Computed values

With r2SCAN+rVV10, we obtain for a nanosheet of CoC₂N₂S₂ in C2/m (layer count 1) a formation energy of 0.10 eV/atom.
Calculations on CsGaSe3 in P21/c with SevenNet-0 (machine-learned potential) yield a formation energy of -0.79 eV/atom.
With r2SCAN+rVV10, we obtain for GeSiN₂O in Cc (remark: doubtful: it includes the strain energy of another functional's geometry) a formation energy of -1.30 eV/atom.
With PBE, we obtain for intermetallic TiFeCo₂ in Fm3̄m a formation energy of -0.23 eV/atom.
With MACE-MPA-0+D3(BJ) (machine-learned potential), we obtain for a nanosheet of magnesium tin oxide MgSn₃O₄ in Amm2 (layer count 1) a formation energy of -1.58 eV/atom.
With MACE-MPA-0+D3(BJ) (machine-learned potential), we obtain for SnZr₂GeO₈ in I4̄2m a formation energy of -2.70 eV/atom.
With vdW-DF2, we obtain for a nanosheet of Ni₃Cl₅Br in Cm (layer count 1) (remark: doubtful: it includes the strain energy of another functional's geometry) a formation energy of -0.80 eV/atom.
With SevenNet-l3i5 (machine-learned potential), we obtain for the barium hafnium oxide Ba₂HfO₄ in I4/mmm a formation energy of -3.16 eV/atom.